First-principles data

Crystal	Space group	Case	Method	Remark	E_vac − EF [eV]
(100) LaRhNiSnAs surface	P4/nmm, #129	4.3 Å thin film	vdW-DF-cx	-	3.71
(100) Ti4Co surface	I4/m, #87	3.5 Å thin film	BLYP	-	3.34
NbMo2Se4Te2	Cm	sheet, 2 layers	r²SCAN+D3(BJ)	-	5.42
Th2Ge	-	(101) slab, roughly 12 Å in thickness, outermost Ge sites occupied by Sn	HSE06	-	3.32
(001) Y2Ta2C3 surface	C2/m, #12	16.3 Å thin film	OFR2	-	3.84
L12 YPd3	Pm-3m	(111) surface, 9.4 Å film	LDA	-	4.43
Ir2Co	-	(110) slab, ≈9-Å-thick layer, film plane {100} in the underlying cubic frame, outermost Co exchanged for Rh	MGGAC	doubtful	5.36
In4SnTe5	I4/mmm	(100) surface, 6.6 Å film	r2SCAN	-	4.61
zinc metastannate	R3m, #160	nanosheet, 1L	optPBE-vdW	doubtful	5.68
(100) Pt2Pd8Bi surface	C2/m, #12	13.8 Å thin film	PBEsol	-	5.22
(100) Ti4Fe surface	I4/m, #87	7.1 Å thin film	vdW-DF-cx	-	3.59
(100) LaPtGa2Al surface	Imm2, #44	17.0 Å thin film	r²SCAN+SOC	-	4.05